Computed values

When the reaction Ru(chd)(CO)3* + O* → Ru(chd)(CO)2* + CO2* on Ru(0001) precovered with 5.0 O per nm² (1.59 nm² cell, chd: 1,3-cyclohexadiene) is calculated with harmonic transition-state theory on optB88-vdW//rev-vdW-DF2 (remark: the same calculation in rev-vdW-DF2 missed its lab check on clean surfaces' barriers; the barrier may be too low, as DFT didn't follow the whole path; DFT didn't follow the whole path; may be too fast, as any rise to the separated fragments isn't counted), the log10 of the forward rate constant in s⁻¹ at 200 °C, per site at unit coverages is -3.8, the log10 of the forward rate constant in s⁻¹ at 300 °C, per site at unit coverages is -0.8 and the log10 of the forward rate constant in s⁻¹ at 400 °C, per site at unit coverages is 1.3.
We ran DFT-r2SCAN on an In atom (bonded to 6 O; 3.44 Å from the defect) at an O vacancy holding one H (charge +1; as H on metal; the missing O was bonded to 2 In and 1 Ga; nearest metals In at 2.0 Å, In at 2.1 Å, Ga at 2.8 Å, In at 3.1 Å and Ga at 3.2 Å) in amorphous indium gallium oxide with an atomic In:Ga ratio of 2:1 (remark: not checked against measurements; a learned potential made the glass; includes a lasting rearrangement of the glass; without the cell's charged background, about 0.2 eV higher per unit of positive charge; with the core hole its sign may differ) and found that its ΔE_B(In 1s, initial state) with respect to the pristine-film In average is 0.15 eV and its In 1s binding energy shift without final-state effects, relative to the same atom in the absence of the defect is -0.14 eV.
We ran rev-vdW-DF2 on the molybdenum iodide MoI₃ [P6₃/mcm] (remark: not checked against measurements; has imaginary modes; open d shells are described poorly without a U) and found that its ΔE_f (from solid Mo and I₂ gas) is -0.5 eV atom⁻¹.
We ran ωB97M-V//ωB97X-D3(BJ) on gaseous CrOF4 (name: tetrafluorooxochromium) and found that its energy change on structural relaxation of the anion after vertical electron attachment is -0.34 eV.
When HfO₂ (Pbcn, SG 60) (epitaxial constraint: polar phase (011), biaxial strain +1%, orientation chosen by lowest energy for this phase) is calculated with r²SCAN+rVV10 (remark: not checked against measurements), the total energy difference with respect to the Pca2_1 ferroelectric film is 126.5 meV per formula unit.
We ran r²SCAN molecular dynamics on the recoil ejection of SiCl3 from the surface of H-terminated Si(100)-(2×1) (one H per dimer atom) after addition of 5.1 HCl per nm² (SiCl₃ group with 1 Si–Si back-bond and its Si at 1.07 Å below the outermost atom, launched as a whole with 4.402 eV along the outward normal, 1.18 nm² surface cell, T = 0 K, single trajectory) and found that its ΔPE at 20.59 fs is 0.51 eV, its ΔPE at 44.79 fs is 1.30 eV, its ΔPE at 73.39 fs is 2.32 eV, its ΔPE at 112.99 fs is 3.39 eV and its ΔPE at 194.39 fs is 3.29 eV.
When the reaction SiH2Cl* → SiH2* + Cl* (decomposition of an adsorbed fragment; the group's Cl moves to a surface Si atom that is three or more bonds from its site, and its Si atom bonds to a surface Si atom that is two bonds from its site) at the two atoms of one dimer (Si-SiH2Cl and Ge-Cl) on otherwise adsorbate-free Si(001)-(2×1) (2.36 nm² surface cell) is calculated with transition-state theory on rev-vdW-DF2//r²SCAN+rVV10 (remark: r2SCAN+rVV10 missed its lab check on barriers; a lower path may exist; a state with two lone dangling bonds may have a lower, spin-polarized form), the base-10 logarithm of the barrier-crossing rate constant in s⁻¹ at 400 °C is 7.7, the base-10 logarithm of the barrier-crossing rate constant in s⁻¹ at 600 °C is 8.7, the base-10 logarithm of the barrier-crossing rate constant in s⁻¹ at 800 °C is 9.3 and the base-10 logarithm of the barrier-crossing rate constant in s⁻¹ at 1000 °C is 9.7.
We ran r²SCAN+rVV10 on a coherent epitaxial W film on Al(100) and found that its biaxial misfit strain relative to the film's own bcc (100) plane (tensile positive) is -10.8 % and its biaxial strain ε vs. fcc (100) at equal volume per atom (tensile > 0) is 0.2 %.
We ran DFT-HSE06 on Sr at the Mo position in molybdenite (MoS₂) [P6₃/mmc] (remark: a lower state may be missing; the carriers may be the host's own) and found that its transition level ε(−/2−) measured from the VBM is 0.91 eV and its transition level ε(−/2−) measured down from the CBM is 0.54 eV.
We ran ωB97M-V//PBE0-D3(BJ) on the gas-phase reaction AlH2(OMe) → AlH3 + HCHO (remark: not checked against measurements) and found that its ΔrH(298 K) is 223.3 kJ mol⁻¹, its ΔG (298 K, 1 bar) is 184 kJ mol⁻¹, its ΔG (500 K, 1 bar) is 157 kJ mol⁻¹ and its ΔG (700 K, 1 bar) is 131 kJ mol⁻¹.
When the initial uptake of tricarbonyl(trimethylenemethane)ruthenium after the inhibitor bis(dimethylamino)dimethylsilane (100 Pa; a full layer wherever it stays) on bare Pt(111) versus methylated amorphous SiO2 (a model of SiOCH), with 2.8 Si-CH3 and 1.4 OH per nm² (precursor at 10 Pa) is calculated with transition-state theory on optB88-vdW//r²SCAN+rVV10 (no better than guessing on published processes) (remark: r2SCAN+rVV10 missed its lab check on sticking probabilities; first steps on ideal surfaces, not a film's selectivity; one patch of a glass that a learned potential made; the limits are for a further step that takes 1 s or no time; the slab may have a lower form; this approach missed its lab check on selectivity; uptake on Pt(111) may be too high; uptake on SiOCH may be too high), the minimum log10 ratio of the uptake rate on Pt(111) to that on SiOCH at 150 °C is 17.2, the minimum log10 ratio of the uptake rate on Pt(111) to that on SiOCH at 250 °C is 14.8, the minimum log10 ratio of the uptake rate on Pt(111) to that on SiOCH at 350 °C is 13.1, the log10(uptake rate on Pt(111) / uptake rate on SiOCH) at 150 °C, upper limit is 19.5, the log10(uptake rate on Pt(111) / uptake rate on SiOCH) at 250 °C, upper limit is 16.7 and the log10(uptake rate on Pt(111) / uptake rate on SiOCH) at 350 °C, upper limit is 14.7.
We ran rev-vdW-DF2 on MoF₅ on the Mo/Si-terminated (110) surface of tetragonal MoSi₂ and found that its change in zero-point energy upon adsorption is 0.02 eV, its Bader net charge Q_ads is -1.27 e, its adsorption-induced work function change at a coverage of one adsorbate per 1.25 nm² is 1.37 eV and its upper end of the adsorbate's harmonic vibrational spectrum is 605 cm⁻¹.
We ran PBE0-D3(BJ)//ωB97X-D3(BJ) on gaseous RuFCl2⁺ (triplet, cation of: dichlorofluororuthenium) (remark: the singlet is spin-contaminated, so the true gap is probably about twice this; a ground state's spin is unsure) and found that its relative electronic energy of the singlet (triplet = 0) is 0.33 eV.
We ran r²SCAN + transition-state theory with a kT/h prefactor on the •Si≡C3 defect near the interface of SiO₂ on polar-face 4H-SiC in model 3 (0.6 Å into the 4H-SiC from interface 1, the Si face, (0001), of 4H-SiC against SiO2, total charge 0, reaction: Si• + H2 → Si-H + H) (remark: one path at one site in one model; the released atom ends up bonded, not free; the reactants have a lower arrangement; the same calculation in HSE06 missed its lab check) and found that its log10 k_f (k_f in s⁻¹, ZPE-corrected) at 125 °C is 9.3 and its log10 k_f (k_f in s⁻¹, ZPE-corrected) at 400 °C is 11.0.
When bis(2,4-dimethylpentadienyl)ruthenium adsorbed on a full inhibitor layer of bis(dimethylamino)dimethylsilane (bound by SiMe2(NMe2)2 + H* → SiC4H12N* + C2H7N; 2.1 per nm²) on amorphous SiO₂ with 4.1 OH/nm² (1.45 nm² supercell) is calculated with transition-state theory on rev-vdW-DF2//r²SCAN+rVV10 (remark: not checked against measurements; one patch of a glass that a learned potential made; the slab has a lower form; with estimated vibrations), the Arrhenius parameter E_a of molecular desorption at 250 °C is 0.71 eV, the log10 of the rate coefficient for molecular desorption in s⁻¹ at 150 °C is 10.5 and the log10 of the rate coefficient for molecular desorption in s⁻¹ at 250 °C is 12.1.
We ran DFT-r2SCAN on a Ru_Al substitutional defect at the Σ7 (321)[1̄11] symmetric tilt GB in RuAl (CsCl type) (in place of an aluminum atom 2.2 Å from the boundary plane, one antisite atom per 1.00 nm²) (remark: not checked against measurements) and found that its segregation energy relative to a substitutional site in bulk RuAl (negative = favorable segregation) is 0.07 eV.
When the gas-phase dissociative ionization e⁻ + WO2Me → W(O)Me + O⁺ + 2 e⁻ is calculated with B2GP-PLYP-D3(BJ)//ωB97X-D3(BJ) (remark: not checked against measurements), the thermochemical threshold E_th(0 K) is 21.30 eV.
We ran DFT-PBEsol on wurtzite Al0.83Sc0.17N with In on 8.33% of the cation sites (stress-free, one quasi-random Al36Sc8In4N48 cell) and found that its static dielectric constant perpendicular to c at fixed strain is 9.48 and its ε_zz (static, z ∥ c) at constant strain is 11.86.
When the reaction Mo(PhEt)2 → C16H19Mo* + H* (by C-H scission; Mo(PhEt)2 = bis(ethylbenzene)molybdenum) at a full inhibitor layer of aniline (bound by aniline → C6H6N* + ½ H2; 2.0 per nm²), less one molecule per cell, on clean W(110) (in-plane cell area 1.48 nm², pressure of the gas 10 Pa) is calculated with transition-state theory on r²SCAN+rVV10 (remark: not checked against measurements; a structure isn't fully relaxed; assumes that the H is carried off; with estimated vibrations), the log10(net TOF / s⁻¹) at 150 °C, without competing reactions is 4.2, the log10(net TOF / s⁻¹) at 250 °C, without competing reactions is 4.1 and the log10(net TOF / s⁻¹) at 350 °C, without competing reactions is 4.1.
We ran ωB97M-V//ωB97X-D3(BJ) on the gas-phase dissociation In(C5Me5)⁻ → In⁻ + C5Me5 (remark: not checked against measurements; an atom's spin-orbit lowering may be too small; the ion is at best metastable) and found that its ΔE_diss(0 K) is 2.30 eV.
When an AbA BcB CaC AbA homostructure of 4 WSe₂ monolayers (site order: bottom to top, uppercase = anion) is calculated with optB86b-vdW (remark: not checked against measurements), the valence band edge referenced to the upper vacuum level is -5.132 eV and the E_C − E_vac,top is -4.022 eV.
When the gas-phase reaction Al(CH3O)(CH3)2 → Al(CH3O)(CH3) + CH3 is calculated with r²SCAN-D4//PBE0-D3(BJ) (remark: not checked against measurements), the heat of reaction, ΔH, at 298 K is 319.3 kJ mol⁻¹.
We ran PBE0-D3(BJ) on the gas-phase reaction SiH3(CH2tBu) → SiH3 + CH2tBu and found that its bond dissociation energy at 298 K (as an enthalpy) is 342.1 kJ mol⁻¹ and its reaction entropy at 298 K and 1 bar is 181 J/(mol K).
When the reaction MoCp2H2 → C10H11Mo* + H* (by C-H scission; MoCp2H2 = bis(cyclopentadienyl)dihydridomolybdenum) on clean Mo(110) (1.12 nm² supercell) is calculated with rev-vdW-DF2//r²SCAN+rVV10 (remark: not checked against measurements), the reaction energy from the separated reactants to the adsorbed products is -3.37 eV.